With PBE, we obtain for SnCdO2 (Pm) a volume of 17.9 Å³/atom. Calculations on RbTaO3 (Amm2) (in the KTaO3 lattice) with HSE06 yield a theoretical band gap of 3.52 eV. Calculations on HfZrN2 (P4/mmm) ((001) in-plane biaxial strain of +3%, no out-of-plane cell relaxation) with PBEsol yield a lowest optical phonon at the zone centre (negative if imaginary) of 163.0 cm⁻¹. With PBE+D3(BJ), we obtain for AlB7P8 (Pmm2) a volume of 16.0 Å³/atom. Calculations on Hf2ZrTiO8 (Pmm2) (biaxially strained by -2% in the (001) plane) with PBE yield a hole mass (harmonic mean over directions) of 3.106 m_e, an energy relative to the unstrained cell of 5.254 meV/atom and a mean in-plane stress, positive in tension of -2.041 GPa. With PBE, we obtain for In10GaSn (C2) a volume of 27.0 Å³/atom. With PBEsol, we obtain for TiTaC2 (R-3m) (-0.8% uniaxial strain along [1-100]) a density of states within about 0.2 eV of the Fermi level of 0.293 states/eV per atom, an energy relative to the unstrained cell of 1.055 meV/atom and a uniaxial stress, positive in tension of -4.020 GPa. Calculations on AgPdCuBi (P3m1) with r²SCAN yield a theoretical band gap of 0.00 eV. With PBE, we obtain for CdZn2Te3 (P3m1) (uniaxial strain ∥ [1-100]: -1%) a volume of 31.5 Å³/atom. With PET-MAD-S 1.6 (machine-learned potential), we obtain for CuCd2GaS4 (I-42m) ((100) in-plane biaxial strain of -3.6%, no out-of-plane cell relaxation) (remark: without LO-TO splitting) a top optical phonon of 363 cm-1. Calculations on KYZr2O6 (Amm2) with PBEsol yield a hole mass (harmonic mean over directions) of 1.633 m_e. Calculations on FeCoNi (P3m1) (uniaxial strain ∥ [0001]: +2%) with PBEsol yield a mean transverse strain of -0.424 %. With PBE, we obtain for Li2GeWO6 (R-3) ((10-10) in-plane biaxial strain of +3.6%, no out-of-plane cell relaxation) an energy relative to the unstrained cell of 28.18 meV/atom and a mean in-plane stress, positive in tension of 12.51 GPa. Calculations on Ca4SbNbS8 (C2/m) with PET-OMat-S (machine-learned potential) yield a volume of 24.8 Å³/atom. With HSE06@PBE, we obtain for a two-dimensional structure of Mo3S5Te (under an in-plane biaxial strain of +1%) (remark: doubtful) an electron affinity of 3.31 eV. Calculations on ScCu4In3O8 (C2/m) (biaxially strained by +1.6% in the (001) plane) with PBE yield a mean electron mass of 0.51 m_e.